β-Si3N4, uniaxial strain ∥ [0001]: -1% by GFN1-xTB (tight binding) -> energy relative to the unstrained cell 1.165 meV/atom, uniaxial stress, positive in tension -3.307 GPa
In3Ga2P3As2 (Imm2), +2% biaxial strain in the (001) plane by MACE-MPA-0+D3(BJ) (machine-learned potential) -> energy relative to the unstrained cell 4.564 meV/atom, mean in-plane stress, positive in tension 1.428 GPa
MgHg2ZnTe4 (P3m1), +3.38% shear strain between [11-20] and [0001] by PET-OMat-S (machine-learned potential) -> energy relative to the unstrained cell 1.489 meV/atom, shear stress 0.406 GPa
rhombohedral Zn3MgS2Se2 (R3m, no. 160), uniaxial strain ∥ [0001]: +1% by MACE-MPA-0 (machine-learned potential) -> energy relative to the unstrained cell 0.666 meV/atom, uniaxial stress, positive in tension 0.939 GPa